CsNi₂₀Sn₄Te₈ (space group P4/mmm, No. 123) by r2SCAN+rVV10 => ΔE_f -0.2 eV/atom
AcMo₆Se₈ (space group R3̄, No. 148) by r²SCAN => ΔE_f -0.9 eV/atom
NaYP₂S₆ (space group P2₁, No. 4), NM calculation by r2SCAN+rVV10 => ΔE_f -1.1 eV/atom
W6PoSe6S5 (space group P31m) by r2SCAN+D4 => ΔE_f -0.7 eV/atom
Ba4Mn3Cr(SO4)8 (space group C2) by r2SCAN+U => ΔE_f -2.2 eV/atom
Ti2GaGe3 (space group Pmma) by r²SCAN => ΔE_f -0.5 eV/atom
Pb₄B₆O₁₃ (space group I4̄3m, No. 217) by HSE06 => ΔE_f -1.9 eV/atom
Mg₂Al₂S₅ (space group P3̄m1, No. 164) by HSE06 => ΔE_f -1.4 eV/atom
SnO(SO4) (space group C2/c) by HSE06 => ΔE_f -1.4 eV/atom
HgNbO₃ (space group Pm3̄m, No. 221) by r²SCAN => ΔE_f -1.9 eV/atom
Hf₄Cu₃Bi (space group Cmcm, No. 63), NM calculation by r²SCAN => ΔE_f -0.2 eV/atom
Te4O9 (space group R-3) by r2SCAN+rVV10 => ΔE_f -1.1 eV/atom
Y₃S₄ (space group I4/mmm, No. 139) by r²SCAN => ΔE_f -2.4 eV/atom
BaPtAl₄Si₂ (space group P4/mmm, No. 123) by r²SCAN => ΔE_f -0.6 eV/atom
GaTi₄Se₈Cl₃ (space group P3m1, No. 156) by r2SCAN+rVV10 => ΔE_f -1.3 eV/atom
Rb₂SiTe₃ (space group C2/m, No. 12) by r2SCAN+rVV10 => ΔE_f -0.8 eV/atom
GdAl₂₃GeSi₅O₄₈ (space group Pm, No. 6) by r²SCAN => ΔE_f -3.1 eV/atom
TiNi₂Cd₃ (space group Fd3̄m, No. 227) by r²SCAN => ΔE_f -0.2 eV/atom
HfTiGe₂SbTe (space group P4/nmm, No. 129) by r2SCAN+rVV10 => ΔE_f -0.6 eV/atom
Ir₃Ge₇ (space group Im3̄m, No. 229) by GGA-PBEsol => ΔE_f -0.3 eV/atom
cesium tellurate (space group Pnma, No. 62) by PBE0 => ΔE_f -1.4 eV/atom
Ba3LaHf2Zr2O12 (space group R-3) by r²SCAN => ΔE_f -3.6 eV/atom
NiAsP (space group P2₁3, No. 198) by OFR2 => ΔE_f -0.4 eV/atom
BaLa₁₅Ni₈O₃₂ (space group P1, No. 1) by r2SCAN+U => ΔE_f -3.0 eV/atom
La₄RuW₅O₂₄ (space group P1, No. 1) by HSE06 => ΔE_f -2.5 eV/atom
Zr₅Al₁₃Ge₂ (space group I4/m, No. 87) by r²SCAN => ΔE_f -0.5 eV/atom
Y₂HfO₅ (space group C2/c, No. 15) by r²SCAN => ΔE_f -3.8 eV/atom
Sr₁₆AcBi₇Sc₇TaO₄₈ (space group P1̄, No. 2) by HSE06 => ΔE_f -2.5 eV/atom
SrLaInSeS₃ (space group Pnma, No. 62) by r2SCAN+rVV10 => ΔE_f -1.8 eV/atom
YBiAl₂O₆ (space group R3, No. 146) by r²SCAN => ΔE_f -2.9 eV/atom
Cs₅BiWO₃ (space group Cmc2₁, No. 36) by r2SCAN+rVV10 => ΔE_f -1.3 eV/atom
Sr₄GeO₆ (space group R3̄c, No. 167) by r²SCAN => ΔE_f -2.7 eV/atom